Simulation summary

Crystal, Theory, Energy from the start [eV]
"Al2O3: α-Al2O3 with 1 Hf, 2 O and 1 H added, and 1 Al removed, in charge state +2, structure 98ca46", PBEsol, 0.77
"HfO2: the (−111) surface of monoclinic HfO2 with 5 F and 1 H added, and 2 O removed, structure e161f4", PBEsol, -1.15
"Si(001) surface with 1 B, 4 P and 1 H atoms added (configuration 621654)", DFT-r2SCAN, -0.92
"Ru: the Ru(0001) surface with 3 N and 3 H added, and 1 Ru removed, structure 39696c", PBEsol, -0.26
"GaN: GaN with 3 N removed, in charge state +2, structure eaae89", PBEsol, -0.28
"SiC: 4H-SiC with 2 C added and 1 Si removed, structure 2f59ba", PBEsol, -0.01
configuration 861851 of the defect formed by adding 2 O and 2 H to α-quartz SiO2, PBEsol, 0.17
"C: diamond with 1 N, 2 Si and 1 H added, and 4 C removed, in charge state −1, structure 365061", PBEsol, 0.36
"AlN: AlN with 1 Ge added, and 1 Al and 2 N removed, in charge state −1, structure 7ed57e", PBEsol, -0.90